Calculated properties

monoclinic InNiO<sub>2</sub> [C2/m, no. 12] / PBEsol / computed band gap: 0.0 eV
AlN [F-43m], +2.4% shear strain between [001] and [110] / AM05 / lowest optical phonon at the zone centre (negative if imaginary): 643.1 cm⁻¹
monoclinic HfSn<sub>2</sub>Se<sub>6</sub> [C2/m, no. 12] / vdW-DF2 / volume: 29 Å³ per atom
rhombohedral AuSn [R-3m, no. 166] / WC / density of states within about 0.2 eV of the Fermi level: 0.434 states/eV per atom / mean Fermi velocity: 13.30 10⁵ m/s
MgZnS2 [Pna21], +1% biaxial strain in the (001) plane, other dimensions held / mBEEF / computed band gap: 3.7 eV
Sc6CuAuIn4 [I4/mmm] / PET-MAD-S 1.6 (machine-learned potential) / formation energy: -0.5 eV per atom
MgSnO2 [I4mm], +1% biaxial strain in the (100) plane / HSE06+D3 / computed smallest direct gap: 3.122 eV
tetragonal Ga<sub>2</sub>AlP<sub>2</sub>Sb [I-4m2, no. 119], at 4.5 GPa / PET-OMat-S (machine-learned potential) / volume: 22 Å³ per atom
orthorhombic CoBiS [Pmn2<sub>1</sub>, no. 31] / PBEsol / density of states within about 0.2 eV of the Fermi level: 0.452 states/eV per atom / shear modulus (Hill average): 64.04 GPa / Young's modulus (Hill average): 162.6 GPa / Poisson's ratio (Hill average): 0.270 / longitudinal speed of sound in a polycrystal: 4.640 km/s / transverse speed of sound in a polycrystal: 2.607 km/s
monoclinic Pb<sub>4</sub>STe<sub>3</sub> [C2/m, no. 12], -1.5% uniaxial strain along [010] / GFN1-xTB (tight binding) / volume: 28 Å³ per atom
InGa3PSb3 [P3m1], -1% uniaxial strain along [1-100] / PET-OMAD-S (machine-learned potential) / energy relative to the unstrained cell: 0.517 meV/atom / uniaxial stress, positive in tension: -0.592 GPa
KTlBa2Br6 [R3] / HSE06 / computed smallest direct gap: 5.200 eV